Calculated properties

[MS2] ordered Hf0.5Ti0.5Si, (100)-cut slab, ≈7-Å-thick layer with the outermost Ti substituted by W, indices in the ordered crystal's lattice basis: work function Φ = 4.13 eV
[PBE0@PBE] BiSbTe3 (#160), atomically thin sheet, 2 ML: calculated bandgap = 1.14 eV
[vdW-DF-C09] orthorhombic-I HfO2 (Pbca), (001) surface, 10.1 Å film: electron affinity (EA) = 3.90 eV; vs experimental value: HfO2 (phase not stated): electron affinity = 2.7 eV
[DFT-LDA] Nb2CN (#123) (remark: doubtful: it includes the strain energy of another functional's geometry): ΔE_f = -1.05 eV/atom